Calculated properties

CuS2Sb (C2/c, #15), (110) slab, 14.7-Å-thick slab | r2SCAN | computed band gap: 0.34 eV; vs observed: bulk CuS2Sb (phase not stated): band gap = 1.55 eV (300 K, indirect, optical absorption)
AlCdCuTe3 (Cm, #8), (010) slab, 8.7-Å-thick slab | HSE06 | computed band gap: 2.15 eV
CNbTa3 (C2/m, #12), (110) slab, 9.4-Å-thick slab | r2SCAN | computed band gap: 0.00 eV
LiNbO3-type MgTiO3 (R3c), (11-20) surface, 10.1 Å film | PBEsol | computed band gap: 2.90 eV; vs observed: bulk MgTiO3 (geikielite, R-3): band gap = 3.7 eV
YZnSn2, (100) film, about 9 Å thick | HISS | computed band gap: 0.00 eV
Pb6S5 (C2/m, #12), (110) slab, 11.8-Å-thick slab | HSE06 | computed band gap: 0.00 eV
Sc5ZrRh6 (Cmmm), (010) surface, 13.5 Å film | HSE06 | computed band gap: 0.00 eV
orthorhombic Bi2O5Si (Cmc2_1, #36) | evGW@r2SCAN | computed band gap: 4.33 eV